Simulation summary

Q: What does r2SCAN meta-GGA give for TbB12 (terbium dodecaboride) (space group Fm-3m)?
A: The volume-specific absorption cross-section σ_abs/V of a small sphere in H₂O (400–700 nm) is 11 μm²/μm³ and the volume-specific absorption cross-section σ_abs/V of a small sphere in H₂O (700–1350 nm) is 17 μm²/μm³.

Task: estimate the r2SCAN meta-GGA result for Ag6CrSiO8 (space group I4_1/amd).
Answer: volume-specific absorption cross-section σ_abs/V of a small sphere in H₂O (400–700 nm) 8.1 μm²/μm³ and volume-specific absorption cross-section σ_abs/V of a small sphere in H₂O (700–1350 nm) 0.84 μm²/μm³

Task: estimate the r2SCAN meta-GGA result for Pd5GaAl2 (space group Pbam).
Answer: volume-specific absorption cross-section σ_abs/V of a small sphere in H₂O (400–700 nm) 21 μm²/μm³ and volume-specific absorption cross-section σ_abs/V of a small sphere in H₂O (700–1350 nm) 4.6 μm²/μm³

Q: What does r2SCAN meta-GGA give for ScMg3 (space group P6_3/mmc)?
A: The volume-specific absorption cross-section σ_abs/V of a small sphere in H₂O (400–700 nm) is 20 μm²/μm³ and the volume-specific absorption cross-section σ_abs/V of a small sphere in H₂O (700–1350 nm) is 5.2 μm²/μm³.

Q: What does r2SCAN+rVV10 give for Ba2Ni2Ga (space group R-3m)?
A: The volume-specific absorption cross-section σ_abs/V of a small sphere in H₂O (400–700 nm) is 25 μm²/μm³ and the volume-specific absorption cross-section σ_abs/V of a small sphere in H₂O (700–1350 nm) is 8.5 μm²/μm³.

Task: estimate the r2SCAN+rVV10 result for Th6PSe3S2 (space group C2/m).
Answer: volume-specific absorption cross-section σ_abs/V of a small sphere in H₂O (400–700 nm) 41 μm²/μm³ and volume-specific absorption cross-section σ_abs/V of a small sphere in H₂O (700–1350 nm) 3.9 μm²/μm³

Q: What does r2SCAN meta-GGA give for Pd6AlSn2 (space group P-62m)?
A: The volume-specific absorption cross-section σ_abs/V of a small sphere in H₂O (400–700 nm) is 18 μm²/μm³ and the volume-specific absorption cross-section σ_abs/V of a small sphere in H₂O (700–1350 nm) is 8.5 μm²/μm³.

Q: What does r2SCAN+rVV10 give for K2SrZnBi2 (space group Pmc2_1)?
A: The volume-specific absorption cross-section σ_abs/V of a small sphere in H₂O (400–700 nm) is 11 μm²/μm³ and the volume-specific absorption cross-section σ_abs/V of a small sphere in H₂O (700–1350 nm) is 1.9 μm²/μm³.